LaSc3InN5 (P1) / DFT-r2SCAN / computed band gap: 0.00 eV
Fe2AlSb (P21) / r²SCAN+rVV10 / computed band gap: 0.00 eV
K7P3 (R-3m) / DFT-HSE06 / computed band gap: 0.53 eV
Cu12ZrV4Se16 (I-43m) / DFT-r2SCAN / computed band gap: 0.00 eV
GaMo3N5 (R-3m) / DFT-r2SCAN / computed band gap: 0.00 eV
Li2Hf2IrPtAlSn (I212121) / DFT-HSE06 / computed band gap: 1.59 eV
ZnInHfN3 (R-3m) / DFT-r2SCAN / computed band gap: 0.52 eV
Ti2CO2 (Cmmm) / r²SCAN+rVV10 / computed band gap: 0.00 eV